Calculated properties

[DFT-r2SCAN] Ta diffusion along the coincident-site Ru(0001)/TiN(111) heterointerface (Ti-terminated TiN), 16:13 coincidence cell, rotation angle 13.9°, TiN strained by 0.3% and 0.3% (remark: this method missed its lab check; an idealized interface): vacancy-mediated migration barrier of substitutional Ta on Ru sites along [2-1-10], as an Ta–vacancy pair = 2.59 eV, vacancy-mediated migration barrier of substitutional Ta on Ru sites along [01-10], as an Ta–vacancy pair = 2.59 eV